Ba₅Sr₃ [Cmmm] by r2SCAN -> volume per atom 63 Å3/atom
C₇H₇Cl₂CuNO [P-1] by r2SCAN+rVV10 -> effective mass of electrons 30.00 m_e
Yb₃Zn₁₁ [Immm] by r2SCAN -> bulk resistivity times mean free path along the axis where the product is largest 18.7 ×10⁻¹⁶ Ω m²
La2Co3 [Cmce] by r2SCAN -> shortest Co–Co bond length 2.40 angstrom, dNN(La–Co) 2.94 angstrom